Simulation summary

According to r²SCAN and r²SCAN+rVV10, AgPSe₃F₆ (space group C2/m, No. 12) has an ω_LO,max of 868 1/cm.
According to r2SCAN, PbPdF₄ (space group I4/mcm, No. 140) has an ω_LO,max of 543 1/cm.
At the r2SCAN level, β-Ba₃Y(BO₃)₃ shows an ω_LO,max of 1315 1/cm.
According to r2SCAN, Mg₅ZnO₆ (space group C2/m, No. 12) has an ω_LO,max of 696 1/cm.
According to r2SCAN, SrMg2(PO4)2 (space group P-3) has an ω_LO,max of 1262 1/cm.
According to r²SCAN and HSE06, Y₂BiIrO₈ (space group Cmmm, No. 65) has an ω_LO,max of 770 1/cm.
According to r2SCAN, HgBeSe2 (space group Pna21) has an ω_LO,max of 511 1/cm.
According to r2SCAN, Mg₂HfSnO₆ (space group R3, No. 146) has an ω_LO,max of 741 1/cm.
According to r2SCAN, YSc₂N₃ (space group P3̄m1, No. 164) has an ω_LO,max of 625 1/cm.
At the r²SCAN and r²SCAN+rVV10 level, WSeS (tungsten sulfoselenide) (space group P6̄m2, No. 187) shows an ω_LO,max of 429 1/cm.
At the r²SCAN and r²SCAN+rVV10 level, TlHgCl3 (space group Pnma) shows an ω_LO,max of 285 1/cm.
According to r²SCAN+U+rVV10 and HSE06, Co(AsF₃)₂(AsF₆)₂ (space group P2₁/c, No. 14) has an ω_LO,max of 780 1/cm.
According to r2SCAN, Sr₃Al₃Ge₂SbO₁₄ (space group P321, No. 150) has an ω_LO,max of 886 1/cm.
At the r²SCAN and r²SCAN+rVV10 level, trigonal selenium shows an ω_LO,max of 222 1/cm.
According to r²SCAN+U and HSE06, FeAu₃O₆ (space group C2/m, No. 12) has an ω_LO,max of 746 1/cm.
According to r2SCAN, Ba₂CuZn₂P₃ (space group P6₃/mmc, No. 194) has an ω_LO,max of 292 1/cm.
According to r2SCAN, ScVO₄ (scandium vanadate) (space group Cmcm, No. 63) has an ω_LO,max of 1016 1/cm.
At the r2SCAN level, PbAl₂S₄ (space group Cccm, No. 66) shows an ω_LO,max of 513 1/cm.
According to r²SCAN+U and HSE06, Sr₂CoTeO₆ (space group P2₁/c, No. 14) has an ω_LO,max of 740 1/cm.
At the r²SCAN+U and PBEsol+U level, Ba₃CoMn₂O₉ (space group C2/m, No. 12) shows an ω_LO,max of 726 1/cm.
According to r²SCAN and r²SCAN+rVV10, SrLaCuSe₃ (space group Cmcm, No. 63) has an ω_LO,max of 214 1/cm.
According to r²SCAN and r²SCAN+rVV10, Mg(NO₃)₂·2H₂O (space group P2₁/c, No. 14) has an ω_LO,max of 3693 1/cm.
According to r2SCAN, layered LiRhO₂ (space group R3̄m, No. 166) has an ω_LO,max of 627 1/cm.
At the r2SCAN level, LiBeN2H5F4 (space group Pna21) shows an ω_LO,max of 3510 1/cm.